Calculated properties

Formula	System	Functional	Remark	¹⁷O quadrupole coupling C_Q (eQV_zz/h) [MHz]
amorphous InGaZnO4 of low density (4.75 g/cm³)	O atom (bonded to 1 In, 1 Ga and 1 Zn; 1.98 Å from the defect) at interstitial H (charge +1; as a hydroxyl; nearest metals In at 2.6 Å, In at 2.6 Å, In at 3.0 Å, Ga at 3.0 Å and Zn at 3.3 Å)	LAK on r2SCAN geometries	such values missed their lab check; a learned potential made the glass	-4.41